DFT results

HSE06+D3(BJ) run on monoclinic C18H10Br2N2O4 (space group P2_1/c, monoclinic), external pressure of 0.5 GPa finished: computed band-gap energy = 2.34 eV